Calculated properties

We ran r2SCAN on HSE06 geometries on the Y$_{Hf}$–Al$_{Hf}$ complex in ferroelectric orthorhombic hafnium dioxide (charge -1, spin 1/2, about C1 symmetry, nucleus: O with 1 Al at 1.99 Å, 2 Hf at 2.06 to 2.19 Å and 1 O at 2.28 Å, 2.28 Å from the atom with the most spin) (remark: this charge is never the stable one; the electron may be partly the host's own; in a test radical the isotropic part was over 25% off the all-electron value) and found that its isotropic ¹⁷O hyperfine coupling a is -63.1 MHz and its axial ¹⁷O hyperfine coupling b (A∥ = a + 2b) is -46.1 MHz.
When IrCl(CO)$_{3}$ on Ir(111) with 3.9 preadsorbed C$_{2}$H$_{5}$ per nm² (in-plane cell area 1.03 nm²) is calculated with rev-vdW-DF2 (remark: the layer rearranges into a higher form than its reference, and a lower one may exist; an adsorbed state may be short-lived; it may split as it lands), the net Bader charge on the adsorbate is -0.65 e, the work function change on adsorption is 0.60 eV and the highest harmonic wavenumber of the adsorbate is 1991 cm-1.
We ran PBE0-D3(BJ)//ωB97X-D3(BJ) on the gas-phase dissociative electron attachment e⁻ + CrCp(CO)(NO) → CrCp(NO)⁻ + CO (remark: not checked against measurements) and found that its thermochemical threshold energy at 0 K is 0.09 eV.
When the homogeneous gas reaction in which InCl$_{3}$ and BBr$_{3}$ swap ligands to yield InBrCl$_{2}$ and BBr$_{2}$Cl is calculated with ωB97M-V//ωB97X-D3(BJ) (remark: not checked against measurements), the transition-state enthalpy at 298 K (relative to the separated reactants, singlet path, step 1 of 2) is -23.1 kJ/mol.
When gaseous CoF(NH2) (name: amidofluorocobalt) is calculated with binary-encounter-Bethe (BEB) theory on G0W0 levels//ωB97X-D3(BJ) (remark: not checked against measurements), the total electron-impact ionization cross section at 10 eV is 0.0164 Å², the total electron-impact ionization cross section at 12 eV is 0.244 Å², the total electron-impact ionization cross section at 15 eV is 0.886 Å², the total electron-impact ionization cross section at 20 eV is 2.33 Å², the total electron-impact ionization cross section at 30 eV is 4.47 Å² and the total electron-impact ionization cross section at 50 eV is 6.58 Å².
We ran r2SCAN on the La$_{Zr}$–Al$_{Zr}$ complex in monoclinic zirconium oxide (space group P2$_{1}$/c) (q = -2) and found that its Bader charge of O (one atom 4.0 Å from the defect's centre) is -1.35 e and its Bader charge of O (one atom 4.3 Å from the defect's centre) is -1.36 e.
When the reaction Ru(C2H5)Cp(CO)2* + H* → Ru(C2H5)(CO)2* + CpH* on Ru(10-11) is calculated with harmonic transition-state theory on optB88-vdW//rev-vdW-DF2 (remark: the same calculation in rev-vdW-DF2 missed its lab check on barriers; the saddle is only one stage's, and another may be higher; DFT didn't follow the whole path), the log10 of the forward rate constant in s⁻¹ (200 °C, per site at unit coverages) is 4.6, the log10 of the forward rate constant in s⁻¹ (300 °C, per site at unit coverages) is 6.2, the log10 of the forward rate constant in s⁻¹ (400 °C, per site at unit coverages) is 7.3 and the log10 of the backward rate constant in s⁻¹ (300 °C, per site at unit coverages) is -0.9.
We ran DD-RSH-CAM on the Pb$_{Ta}$ defect in anosovite-type tritantalum pentanitride (8f position, CN = 6 (N), average neighbour distance 2.09 Å) (remark: a charge may not be stable; this method missed its lab check) and found that its lowest stable charge is -3 e.
We ran PBEsol (partly with r2SCAN force constants) + T-matrix and Boltzmann transport on the H$_{P}$ defect in zincblende boron monophosphide (q = +2, H relaxed off-site, no electron–phonon scattering) (remark: the same calculation in r2SCAN missed its lab check on dopants that give free carriers; rough, as it's largely extrapolated to long waves; from a small supercell, whose images affect the defect strongly) and found that its lattice thermal conductivity at 300 K (1e21 defects/cm³) is 39.3 W/(m K).
When the ligand transfer O* + SF4 → O-SF3* + F*, which hands F to a top La atom (originally bonded to 6 O) on unfunctionalized hexagonal La$_{2}$O$_{3}$(0001) (surface area of 1.20 nm² per cell) is calculated with r2SCAN+rVV10, the Bader charge of the reacting La atom at the transition state is 2.12 e, the Bader charge of the reacting O atom at the transition state is -1.29 e, the Bader charge of the reacting S atom at the transition state is 2.28 e and the Bader charge of the reacting F atom at the transition state is -0.68 e.
We ran transition-state theory on RPBE//r2SCAN+rVV10 on the reaction BCl* → B* + Cl* (decomposition of an adsorbed fragment; the group's Cl moves to a surface Ge atom that is two bonds from its site) bridging the two atoms of one dimer (Ge and Ge) on Ge/Si(001)-2×1 with its top layer made of Ge and nothing else adsorbed (in-plane supercell area of 2.36 nm²) (remark: r2SCAN+rVV10 missed its lab check on barriers; a state with two lone dangling bonds may have a lower, spin-polarized form; the reference surface isn't in its lowest form) and found that its log10 of the rate constant of crossing the barrier in s⁻¹ (400 °C) is 1.0, its log10 of the rate constant of crossing the barrier in s⁻¹ (600 °C) is 3.5, its log10 of the rate constant of crossing the barrier in s⁻¹ (800 °C) is 5.1 and its log10 of the rate constant of crossing the barrier in s⁻¹ (1000 °C) is 6.2.
When CH$_{3}$CH$_{2}$OH* → CH$_{3}$CH$_{2}$O* + H* on Rh(111) at a MeCp precoverage of 1.9 nm⁻² (in-plane cell area 1.57 nm²) is calculated with r2SCAN+rVV10//rev-vdW-DF2 (remark: the same calculation in rev-vdW-DF2 missed its lab check on clean surfaces' barriers; any barrier to entering the layer is left out; the slab's lower magnetic state isn't used), the energy of the transition state relative to the gas-phase reactant is -0.13 eV.
We ran HISS on a Ga dangling bond (backed by three N) with Zn in place of the Ga near the interface of SiO2 on the polar faces of GaN (0.6 Å into the GaN from interface 1, the Ga face, (0001), of GaN against SiO2) (remark: one site in one model; a hybrid's energy for a metal is a doubtful reference; not checked against measurements) and found that its passivation reaction energy (negative if exothermic) exchanging atoms with hcp Zn and α-Ga (Fermi level at mid-gap of GaN) is 0.63 eV.
When an Al atom (bonded to 4 W of the surface) of the adsorbed product of the step AlMe* → Al* + Me* (earlier: AlMe3 monomer dissociates at its bond to Me, then the fragment gives Me to the face) on clean W(110) (surface coverage 0.88 nm⁻²) is calculated with PBEsol ΔSCF on r2SCAN+rVV10 geometries (remark: not checked against measurements; the product may have lower forms), the core-level Al 2p3/2 binding-energy shift (relative to Al bonded to 3 C in gaseous AlMe3, after adding the adsorbate-free surface's work function) is -2.57 eV.
We ran harmonic transition-state theory on RPBE//rev-vdW-DF2 on the reaction Pt(Cp)* → Pt(cyclo[CCHCHCHCH])* + H* on Pt(111) (remark: the barrier may be too low, as DFT didn't follow the whole path) and found that its log10 of the forward rate constant in s⁻¹ (200 °C) is -1.9, its log10 of the forward rate constant in s⁻¹ (300 °C) is 0.5 and its log10 of the forward rate constant in s⁻¹ (400 °C) is 2.1.
When interstitial hydrogen near the interfaces of Si$_{3}$N$_{4}$ with the two polar faces of GaN (in GaN, 2.5 Å from interface 2 on its N face (000-1) facing Si$_{3}$N$_{4}$, relaxed with 1 N bond(s) at charge +1 and 2 Ga bond(s) at charge -1) is calculated with HSE06 (remark: one site in one model; one charge is only metastable; the H stays a proton, with its electrons on the stack's own atoms; this method missed its lab check), the transition level above valence band of GaN (+1/0) is 3.37 eV, the transition level below conduction band of GaN (+1/0) is -0.16 eV, the transition level above valence band of amorphous Si3N4 (+1/0) is 3.10 eV and the transition level below conduction band of amorphous Si3N4 (+1/0) is 1.34 eV.
When a surface Ti atom (bonded to 8 Si, and to F of the adsorbate; 0.1 Å above the adsorbate-free surface's top heavy atom) beside reacted CF2 (split into CF (on Si and Ti) and F (on Ti)) on bare C54-TiSi2(001) (coverage 0.64 per nm²) is calculated with r2SCAN on r2SCAN+rVV10 geometries (remark: the thin slab distorts; the surface is metastable, as it has a lower form; other products may be lower), the Bader charge of Ti (ground state) is 1.51 e and the Bader charge of Ti (with the core hole, counting its charge) is 1.10 e.
We ran rev-vdW-DF2 on the band of the twist of NH2 bonded to Hf and Si (mixed with the rock of NH2 bonded to Hf and Si; the lower in wavenumber of 2 such; one mode per cell) at the reacting site after the step N-H* + N-HfCl3* → (N)2HfCl2* + HCl (earlier: HfCl4 binds at N-H and loses Cl as HCl) on β-Si$_{3}$N$_{4}$(0001) surface terminated with 6.0 NH$_{2}$ and 6.0 NH per nm² (in-plane cell area of 1.5 nm²) (remark: not checked against measurements; the product may have lower forms) and found that its infrared intensity (per cell, field normal to the surface) is 2.4 km/mol.
When S diffusion along the coincidence interface of Cu(111) with Ta-terminated trigonal Ta2N(0001) (near-coincidence 13:9 cell, rotated through 13.9°, Ta$_{2}$N layer under -1.2% and -1.2% in-plane strain) is calculated with RPBE (remark: the same calculation in r2SCAN missed its lab check; an idealized interface), the migration barrier of the pair of substitutional S and a vacancy on Cu sites (along [-101]) is 1.39 eV and the migration barrier of the pair of substitutional S and a vacancy on Cu sites (along [1-21]) is 1.39 eV.
We ran HISS on the C$_{N}$ defect in cubic boron nitride (spin state with total moment 1 μB for defect charge 0 and 0 μB for defect charge -1) and found that its mass-weighted displacement ΔQ between the charge states (0/-1) is 0.68 amu^½ Å and its largest displacement of an atom between the charge states (0/-1) is 0.13 Å.
We ran r2SCAN ΔSCF on the Ti$_{Mo}$–N$_{S}$ complex in molybdenite (molybdenum(IV) sulfide) (space group P6$_{3}$/mmc) (2H polytype, at the measured lattice, charge -1, atom: N with 1 Ti at 1.97 Å and 2 Mo at 1.98 Å, part of the defect) (remark: such values missed their lab check) and found that its core-level N 1s binding-energy shift (relative to N on S's site at charge -1) is -0.08 eV, its initial-state part of the N 1s shift (relative to N on S's site at charge -1) is 0.15 eV and its final-state (screening) part of the N 1s shift (relative to N on S's site at charge -1) is -0.23 eV.
We ran r2SCAN+rVV10 on rev-vdW-DF2 geometries on an ordered monolayer of the phosphonic acid C10H6F17O3P (R-PO(OH)2 → RPO3H* + ½ H2, R = 1H,1H,2H,2H-perfluorodecyl) on clean Ti(0001) (2.69 × 10¹⁴ molecules/cm², 1 per cell) (remark: not checked against measurements; r2SCAN+rVV10's magnetism here may be an artefact; a packing that reacted further is lower, so the layer may not last; without spin, though the layer may be magnetic) and found that its reaction energy per molecule (from the uncoated surface and the gas, negative if favourable) is -5.40 eV.
When the reaction Se-Se + H2 → Se-H + H-Se of one molecule with one Se-Se bond in a-As$_{2}$Se$_{3}$ (one bond chosen as typical (2.36 Å), attacked Se coordinated by 1 Se and 1 As, leaving Se by 1 Se and 1 As, angle to the bond 97°) is calculated with r2SCAN+rVV10 (remark: a learned potential made the glass; other bonds change too), the zero-point correction to the transition-state energy (relative to the free gas and the empty glass) is 0.09 eV.
When the Fe$_{Al}$ defect in NbAl$_{3}$ (niobium trialuminide) (space group I4/mmm) (most stable of the symmetry-inequivalent sites, chemical-potential limits from the pure elements or the onset of spontaneous vacancies, other compounds neglected) is calculated with optB86b-vdW on r2SCAN geometries (remark: not checked against measurements), the solution energy (Nb-rich, Fe from bulk Fe) is 0.77 eV and the solution energy (Al-rich, Fe from bulk Fe) is 1.33 eV.